{"formula": "2H-NbSe2", "sg": "P63/mmc", "xc": "r2SCAN+D3(BJ)", "a-axis length [Å]": 3.461, "unit-cell parameter c [Å]": 12.93, "experiment": "a = 3.445, c = 12.544 Å (2Ha-NbS2 type, 298 K)"}
{"formula": "tetragonal RhY₄", "sg": "No. 122", "xc": "PBEsol", "a-axis length [Å]": 8.485, "unit-cell parameter c [Å]": 7.922}
{"formula": "Hf2PtS6", "sg": "P-3m1", "xc": "r2SCAN+D3(BJ)", "a-axis length [Å]": 3.596, "unit-cell parameter c [Å]": 16.98}
{"formula": "monoclinic Al₆CuNi₂Rh₃", "sg": "No. 12", "case": "ruthenium dopant on a rhodium site (site 1 of 2), site fraction 1/9", "xc": "r²SCAN", "a-axis length [Å]": 8.345, "b-axis length [Å]": 5.868, "unit-cell parameter c [Å]": 6.617, "average distance from the dopant site to its 8 nearest neighbors [Å]": 2.542, "lattice volume change on a per-atom basis [%]": -0.073}
{"formula": "tetragonal AlFe₂Ta", "sg": "No. 123", "case": "tin dopant on an aluminum site, site fraction 1/8", "xc": "r²SCAN", "a-axis length [Å]": 4.134, "unit-cell parameter c [Å]": 3.008, "average distance from the dopant site to its 8 nearest neighbors [Å]": 2.593, "lattice volume change on a per-atom basis [%]": 1.377}
{"formula": "monoclinic Au₃BaSi", "sg": "No. 12", "xc": "PBEsol", "a-axis length [Å]": 9.092, "b-axis length [Å]": 9.105, "unit-cell parameter c [Å]": 5.303}
{"formula": "tetragonal Ni₉CoMn₂", "sg": "No. 123", "xc": "r²SCAN", "a-axis length [Å]": 3.519, "unit-cell parameter c [Å]": 10.64}
{"formula": "monoclinic MgCa₅S₆", "sg": "No. 12", "case": "indium dopant on a calcium site (site 1 of 3), dopant: In, 20%", "xc": "r²SCAN", "a-axis length [Å]": 6.909, "b-axis length [Å]": 11.91, "unit-cell parameter c [Å]": 6.899, "average distance from the dopant site to its 6 nearest neighbors [Å]": 2.861, "lattice volume change on a per-atom basis [%]": 0.444}